Simulation summary

Q: What does DFT (r2SCAN) give for the (101) surface plane of CaPdBi2 [P4/nmm]?
A: The surface energy per unit area is 0.53 J m⁻².

Task: estimate the r2SCAN+rVV10 result for the (112) surface plane of PbLa2S4 [I-42d].
Answer: surface energy per unit area 0.75 J m⁻²